First-principles data

## orthorhombic SrCaMgPAs (space group Cmc2₁, No. 36), ε_biax = +1.2% in the (100) plane
HSE06 results
theoretical band gap: 1.96 eV

## orthorhombic MgCdHgS₃ (space group Imm2, No. 44)
r²SCAN+rVV10 results
theoretical band gap: 1.39 eV

## rhombohedral Ba₂ZnB₂O₆ (space group R-3m, No. 166)
WC results
theoretical band gap: 3.61 eV

## orthorhombic CdZn₄SeTe₄ (space group Imm2, No. 44)
SevenNet-l3i5 (machine-learned potential) results
remark: without LO-TO splitting
highest zone-center phonon: 195 cm-1